- a single Cu adatom on Mo(110) with In in a quarter of its top layer: RPBE (remark: not checked against measurements; the added element's arrangement is assumed) hopping diffusion barrier in the easiest direction 0.609 eV